Simulation summary

cubic Ce$_6$Ga$_2$NO (Fm$\bar{3}$m, #225)
functional: r²SCAN
DOS within ~0.4 eV of E$_F$: 1.532 states/eV per atom
degree of spin polarisation around E$_F$: 56.38 %
maximum local spin moment: 0.848 Bohr magnetons

zincblende aluminum arsenide (F$\bar{4}$3m, #216)
functional: DD-r2SCANH
calculated band-gap energy: 2.36 eV
experiment: band gap 2.2 eV (0 K)